First-principles data

When AlIn5N6 (P31m) is calculated with HSE06+D3(BJ) (remark: doubtful: it includes the strain energy of another functional's geometry), the energy of mixing from AlN and InN in the P63mc structure is 16.64 meV/atom. We ran PET-OMat-S (machine-learned potential) on AlIn3N4 (P63mc) and found that its energy of mixing from AlN and InN in the P63mc structure is 27.12 meV/atom.